Computed values

BaAu10Pb (space group I41/amd) by Meep, on r2SCAN => wire-grid extinction ratio at 365 nm 21.0 dB, wire-grid transmittance at 365 nm 64 %
L12 TaRh3 (space group Pm-3m), (110) surface by DFT (r2SCAN) => surface energy 2.89 J/m2
La3Ag2Zn2Si4 (space group No. 71) by DFT (r2SCAN) => plasma energy in r2SCAN 3.11 eV, resistivity at 300 K of a square wire 8 nm wide in r2SCAN 63.2 μΩ cm, phonon-limited resistivity at 77 K by Ziman's formula in r2SCAN 9.43 μΩ cm, Drude lifetime of the electrons at 300 K 8.94 fs, rise of the phonon-limited resistivity with temperature at 300 K in r2SCAN 0.362 % per K, ratio of the highest to the lowest resistivity by direction in r2SCAN 1.43
Mo3Pd2N (space group No. 213), (310) surface by DFT (r2SCAN) => surface energy 2.62 J/m2
CdAlBiTe (space group No. 160) by r2SCAN+rVV10 => density 5.98 g/cm³, energy above competing phases 12 meV/atom, cohesive energy 2.78 eV/atom
TlIn5S6 (space group No. 11) by hybrid DFT (HSE06) => calculated band gap 1.65 eV
Nb2CuSi2 (space group No. 127), spin-orbit: if heavy by DFT (r2SCAN) => phonon-limited resistivity at 300 K along the best direction 60.72 μΩ cm, ratio of the highest to the lowest resistivity by direction 1.38, phonon-limited resistivity at 77 K by Ziman's formula in r2SCAN, with any correction for spin-orbit coupling 13.09 μΩ cm, rise of the phonon-limited resistivity with temperature at 300 K in r2SCAN, with any correction for spin-orbit coupling 0.361 % per K, Drude lifetime of the electrons at 300 K in r2SCAN, with any correction for spin-orbit coupling 4.2 fs, plasma energy in r2SCAN, with any correction for spin-orbit coupling 3.95 eV
Th7Te12 (space group P-6) by r2SCAN+rVV10 (remark: the magnetic order is undecided) => largest atomic moment 0.06 μB, magnetisation 0.00 T, size of the spin polarisation at Fermi level 18 %, lead of parallel spins over the best other order 9 meV per magnetic atom